B3N3Cl6 in R3
functional: r2SCAN + spin-orbit coupling
VB spin splitting: 0.00 meV
conduction-band spin splitting Δc: 0.00 meV

Tl3PuBr8 in C222
functional: r2SCAN+rVV10
total DOS at the Fermi energy calculated with SOC: 0.36 per eV per atom

Ca3Ni2Pd7 in R-3m
functional: r2SCAN meta-GGA
mean atoms-in-molecules (AIM) basin volume for Ca: 13.6 Å^3
mean atoms-in-molecules (AIM) basin volume for Ni: 13.6 Å^3
mean atoms-in-molecules (AIM) basin volume for Pd: 20.4 Å^3

Hf4PtAg in P4/mmm
functional: r2SCAN meta-GGA
G: 58.8 GPa
Young's modulus: 154 GPa
Poisson's ratio: 0.31
density ρ: 14.1 g/cm^3
hydrostatic bulk modulus: 137 GPa
universal anisotropy factor AU: 0.67

Co2PaUO8 in I-4m2
functional: r2SCAN+U
E_f: -2.6 eV per atom

Y8CuAl3 in P6_3mc
functional: r2SCAN meta-GGA
Drude plasma energy ħΩ_p: 1.77 eV
square root of the mean-square Fermi velocity: 1.77 ×10⁵ m/s
figure of merit ρ0λ: 30.3 ×10⁻¹⁶ Ω m²
smallest intraband plasma frequency: 1.44 eV
largest principal value of ωp: 2.28 eV
product of resistivity and electron mean free path along the most favourable axis: 18.5 ×10⁻¹⁶ Ω m²

YZnGa in Immm
functional: r2SCAN meta-GGA
width of the hyperbolic region: 0.00 eV
⟨ε2^inter⟩ (800–2500 nm): 23

La2AgGa2 in C2/m
functional: r2SCAN meta-GGA
Im ε_inter at ħω = 3 eV: 8.7
Im ε_inter at ħω = 5 eV: 8.1